compound  case  functional  remark  result
perovskite (SrTiO₃)_8 containing 2 substitutional Ca at Sr positions  one quasi-random cell, stress-free, space group Pmm2  r²SCAN+rVV10  not checked against measurements  average Ca–ligand bond length 2.587 Å; min. Ca bond length 2.411 Å; effective coordination number (ECoN) of Ca 9.1; maximum displacement of calcium atoms from their ideal sites 0.26 Å; average Sr–ligand bond length 2.698 Å; min. Sr bond length 2.509 Å
CaTiO₃ perovskite with 2 Y on Ti sites and 1 oxygen vacancy per 8 f.u.  most stable of the configurations tested, unstressed, P1 space group  r²SCAN+rVV10  not checked against measurements  average Ca–ligand bond length 2.440 Å; min. Ca bond length 2.232 Å; effective coordination number (ECoN) of Ca 6.6; maximum displacement of calcium atoms from their ideal sites 0.47 Å; average Y–ligand bond length 2.211 Å; min. Y bond length 2.138 Å
perovskite (CaTiO₃)_8 containing 6 substitutional Hf at Ti positions  single SQS, zero stress, space group P1  r²SCAN+rVV10  not checked against measurements  average Ca–ligand bond length 2.445 Å; min. Ca bond length 2.294 Å; effective coordination number (ECoN) of Ca 6.7; maximum displacement of calcium atoms from their ideal sites 0.34 Å; average Hf–ligand bond length 2.072 Å; min. Hf bond length 2.053 Å
CaO in the rock-salt structure  stress-free, space group Fm-3m  r²SCAN+rVV10  not checked against measurements  average Ca–ligand bond length 2.388 Å; effective coordination number (ECoN) of Ca 6
CaHfO₃ perovskite  SG Pnma, stress = 0  r²SCAN+rVV10  not checked against measurements  average Ca–ligand bond length 2.443 Å; effective coordination number (ECoN) of Ca 6.4; average Hf–ligand bond length 2.079 Å; effective coordination number (ECoN) of Hf 6
perovskite (SrTiO₃)_8 containing 7 substitutional Ca at Sr positions  one quasi-random cell, stress-free, space group Pm  r²SCAN+rVV10  not checked against measurements  average Ca–ligand bond length 2.484 Å; min. Ca bond length 2.329 Å; effective coordination number (ECoN) of Ca 7.9; maximum displacement of calcium atoms from their ideal sites 0.26 Å; average Sr–ligand bond length 2.588 Å; min. Sr bond length 2.423 Å
perovskite CaZrO3  (001) film at 0% biaxial strain, space group Pnma  r²SCAN+rVV10  not checked against measurements  average Ca–ligand bond length 2.438 Å; min. Ca bond length 2.317 Å; effective coordination number (ECoN) of Ca 6.3; maximum displacement of calcium atoms from their ideal sites 0.31 Å; average Zr–ligand bond length 2.098 Å; min. Zr bond length 2.092 Å
perovskite CaTiO3 with 7 Sn for Ti in 8 formula units  one quasi-random cell, stress-free, space group P-1  r²SCAN+rVV10  not checked against measurements  average Ca–ligand bond length 2.433 Å; min. Ca bond length 2.301 Å; effective coordination number (ECoN) of Ca 6.7; maximum displacement of calcium atoms from their ideal sites 0.34 Å; average Sn–ligand bond length 2.058 Å; min. Sn bond length 2.046 Å